Computed values

Task: estimate the DFT-r2SCAN result for the (210) surface of Al2 Mg1 N4 Si1 (Pmn2₁).
Answer: surface energy γ 2.34 J/m²

Task: estimate the DFT-HSE06 result for CuAu-ordered InGaP₂.
Answer: volume 22.9 Å^3/atom

Q: What does DFT-HSE06 give for double perovskite Ca₂ScSbO₆ (temperature: 300)?
A: The HSE06 BTE lattice thermal conductivity κL in the best-conducting direction at room temperature is 7.09 W/m-K, the isotropic average of κl at room temperature in the absence of isotopic disorder (HSE06 Boltzmann transport calculation) is 6.72 W/m-K, the fractional four-phonon scattering rate Γ4/Γ_tot of heat-carrying phonons at room temperature from the HSE06 Boltzmann transport equation (BTE) is 9.2 %, the MFP below which phonons contribute 50% of κ_lat at room temperature (HSE06, BTE) is 41.1 nm, the a-axis lattice thermal conductivity at room temperature (BTE, HSE06) is 6.53 W/m-K and the b-axis lattice thermal conductivity at room temperature (HSE06, phonon BTE) is 6.48 W/m-K.

Task: estimate the DFT-r2SCAN result for Sc2MgIr3 (P-3m1).
Answer: volume 15.9 Å^3/atom

Task: estimate the DFT-HSE06 result for B3 Ba4 La1 O10 (Cm).
Answer: calculated VBM–CBM gap 5.44 eV

Task: estimate the DFT-r2SCAN result for Er2 Ni1 S1 (Cmcm).
Answer: ρ 8.88 g cm⁻³, ΔE vs. competing phases 9 meV/atom and N(EF) 0.62 per eV per atom

Task: estimate the DFT-PBEsol result for Al2SbAs (I-42d) (temperature: 300).
Answer: largest principal value of the PBEsol BTE lattice thermal conductivity tensor at room temperature 30.80 W/m-K, directionally averaged isotopically pure lattice thermal conductivity κ_lat at room temperature from the Boltzmann transport equation with the PBEsol functional 30.34 W/m-K, four-phonon scattering fraction for heat-carrying phonons at room temperature (BTE, PBEsol) 15.9 %, mean free path at which the normalised cumulative κph reaches 0.5 at room temperature in PBEsol BTE calculations 377.2 nm, PBEsol lattice thermal conductivity κa at room temperature from the Peierls–Boltzmann equation 30.80 W/m-K and lattice thermal conductivity along the b axis at room temperature from the Boltzmann transport equation with PBEsol 30.80 W/m-K

Q: What does DFT-PBEsol give for Sn1 Ti3 (Cmcm)?
A: The shear modulus μ is 45 GPa and the Young's modulus (Y) is 122 GPa.

Q: What does G0W0@r2SCAN give for In2 Se1 Te2 (Cc)?
A: The calculated minimum direct gap minus fundamental gap from G0W0, excluding exciton binding is 0.00 eV.

Task: estimate the a photodiode's simulation (drift-diffusion, with HSE06's gap and AMSET on r2SCAN's bands) result for Li2GeO3 (Cmc21).
Answer: photodiode 3 dB bandwidth 5.75 GHz, bandwidth-efficiency product (BEP) 5.75 GHz, saturation current density J_sat 318.3 A/cm² and photodiode quantum efficiency (QE) at 193 nm 100 %

Q: What does r2SCAN+rVV10 give for Li1 Sb4 Te7 (P3̄m1)?
A: The ħω_p,a is 1.96 eV, the b-axis plasma frequency is 1.96 eV, the c-axis plasma frequency is 1.00 eV and the largest plasma energy ħω_p along any direction is 1.96 eV.

Q: What does DFT-r2SCAN give for B2 MnZn (Pm3̄m)?
A: The shear modulus μ is 37 GPa and the Young's modulus (Y) is 99 GPa.